Simulation summary

formula, method, remark, result
film of V2AlC (0001) on PbSe (111), r2SCAN+rVV10, this method failed a lab check: work of separation, work of separation W_sep 2.69 J m⁻²
interface between NbAu2 and ZnSe (001), r2SCAN with HSE06 band edges, this method failed its lab check, φ_Bn 1.32 eV; φ_Bp 0.97 eV
SnO2 (110) with a cubic GaN (110) overlayer, r2SCAN+rVV10 with HSE06 band edges, -, ΔE_v (GaN relative to SnO2) 2.21 eV; ΔE_c (GaN relative to SnO2) 2.36 eV
film of ThOS (001) on InGaSb2 (001) [zincblende (100)], r2SCAN+rVV10, -, work of separation W_sep 0.37 J m⁻²; smallest cross-interface atomic separation 2.80 Å; interface dipole Δ 0.50 eV